r2SCAN run on WZ indium(III) arsenide, +2% strain along [11-20], no Poisson relaxation finished: mean distance to the nearest neighbour = 2.656 Å, shortest distance from As to its first shell of neighbours = 2.656 Å, longest distance from As to its first shell of neighbours = 2.666 Å
r2SCAN run on orthorhombic tungsten phosphide, (010) in-plane biaxial strain of +2%, no out-of-plane cell relaxation finished: mean distance to the nearest neighbour = 2.485 Å, shortest distance from P to its first shell of neighbours = 2.485 Å, longest distance from P to its first shell of neighbours = 2.895 Å